PET-OMat-S (machine-learned potential) run on AsGaIn₂P₂ (010) surface in Imm2, 18.3-Å-thick slab finished: surface energy = 0.60 J/m2
r2SCAN+rVV10 run on Ti2CTe2 in I4/mmm, sheet, 1 layer finished: work function = 4.64 eV
DFT (PBEsol) run on Ge₃Si₂Sn (11-20) surface in P3m1, 4.1-Å-thick slab passivated with hydrogen finished: surface energy relative to the bulk and H2 molecules = 0.250 J/m²
rSCAN run on LaB12 in Fm-3m finished: density of states within about 0.4 eV of the Fermi level = 0.081 states/eV per atom
DFT (PBEsol) run on Ga₉Ta₂Zr (100) surface in C2/m, 13.8-Å-thick slab finished: surface energy = 1.44 J/m2
DFT (PBE) run on Cs2LiInBr6 in Fm-3m, neutral Cs vacancy, 30-atom cell, from the pure elements finished: formation energy = 4.86 eV
RPBE+D3 run on rock-salt BaTe in Fm-3m, (110) surface, 19.7 Å film finished: calculated smallest direct gap = 1.389 eV
PET-MAD-S 1.6 (machine-learned potential) run on CGe₂Si₂Sn in Cm finished: lowest optical phonon at the zone centre (negative if imaginary) = 86.92 cm⁻¹
HSE06@PBE run on AlInN₂ in Pmn2₁ finished: calculated band gap = 2.17 eV [observed: Al0.5In0.5N (alloy, wurtzite, P63mc): optical gap 2.56 eV (film, sputtered on sapphire, degenerate n-type 10^20-10^21 cm-3, Burstein-Moss shifted)]
DFT (PBE) run on rock-salt thallous bromide, neutral thallium self-interstitial (Tlᵢ), 32-atom simulation cell (remark: doubtful) finished: net spin moment of the cell = 0.224 μB, largest spin moment on one atom = 0.022 μB
optB86b-vdW run on millerite (nickel monosulfide) in R3m, (11-20) surface, 14.1-Å-thick slab finished: work function = 5.42 eV
DFT (PBEsol) run on YTiGe in P4/nmm, neutral Y-on-Ti antisite, 24-atom cell finished: mean outward shift of the defect site's first shell of neighbours = 0.108 Å, largest shift of a host atom = 0.112 Å
DFT (PBE) run on CuPt-ordered AsIn₂Sb in R3m, neutral indium vacancy (V_{In}) (next to 1 As and 3 Sb), 28-atom simulation cell finished: calculated gap between filled and empty levels = 0.000 eV
r2SCAN meta-GGA run on Ge₆Mo₂W in C2/m finished: density of states within about 0.4 eV of the Fermi level = 0.201 states/eV per atom
DFT (PBEsol) run on Al₄Ga₃P₇ in R3m, gallium-site cadmium (Cd_{Ga}) (site 3 of 3), 1 out of 9 finished: substitution energy = 1.54 eV
DFT (PBEsol) run on GeSiTiZr (010) surface in P2₁/m, 5.6-Å-thick slab finished: surface energy = 1.84 J/m2
r2SCAN+D3(BJ) run on LiMg₇ in P-6m2, lithium-site zirconium (Zr_{Li}), x_Zr = 25% finished: density of states within about 0.4 eV of the Fermi level = 0.404 states/eV per atom
SevenNet-0+D3(BJ) (machine-learned potential) run on HfS₂Se₂Sn in P3m1, sulfur-site nitrogen (N_{S}) (next to 3 Hf), 1 out of 8 finished: substitution energy = 1.21 eV
DFT (PBE) run on Ge₄S₃Se, 2D sheet finished: electron affinity = 3.34 eV
DFT-LDA run on MoSeTe in Pmn21 (remark: doubtful: it includes the strain energy of another functional's geometry) finished: formation energy = -0.42 eV/atom
GFN1-xTB (tight binding) run on C₃GeSi₃Sn in P3m1 finished: density of states within about 0.4 eV of the Fermi level = 0.086 states/eV per atom
MACE-MPA-0 (machine-learned potential) run on O₅TiW (100) surface in Pmn2₁, 9.5-Å-thick slab finished: surface energy = 0.61 J/m2
PET-OMat-S (machine-learned potential) run on MgO₄Zn₃ in P3m1, neutral zinc vacancy (V_{Zn}) (site 1 of 3), 32-atom cell, chemical potentials of the pure elements finished: formation energy = 5.36 eV
DFT-LDA run on RbAlHf2S6 in P4/mmm finished: volume = 24.0 Å³/atom
WC run on AuCuSn₂ (010) surface in Pnnm, 14.4-Å-thick slab (remark: doubtful: it includes the strain energy of another functional's geometry) finished: surface energy = 0.94 J/m2
rev-vdW-DF2 run on α-SnSe in Pnma, sheet, 3 layers (remark: doubtful) finished: hole mass (harmonic mean over directions) = 0.216 m_e
rVV10 run on Te5Se in C2 finished: bulk modulus = 28 GPa
DFT-LDA run on MoN₂W (100) surface in Imm2, 4.3-Å-thick slab finished: work function = 4.25 eV
r2SCAN meta-GGA run on BrClCuLi (11-20) surface in P3m1, 9.7-Å-thick slab finished: surface energy = 0.12 J/m2
r2SCAN meta-GGA run on Al₂Cu, film with its surfaces parallel to the (100) planes, ca. 13 Å thick finished: work function = 4.29 eV
HSE06@PBE run on tetragonal germanium(IV) sulfide (110) surface in I-42d, 5.9-Å-thick slab finished: electron affinity = 4.28 eV
DFT (PBEsol) run on CdS₂Zn (11-20) surface in R3m, 11.8-Å-thick slab finished: calculated smallest direct gap = 1.796 eV